With hybrid DFT (HSE06), we obtain for a C dangling bond (backed by three Si) with added O near the interface of SiO2 on the polar faces of 4H-SiC (1.0 Å into the 4H-SiC from interface 2, the C face, (000-1), of 4H-SiC against SiO2) (remark: one site in one model; this method missed its lab check) an A_iso(17O) of the atom with the highest spin population, q = 0 of -42.1 MHz.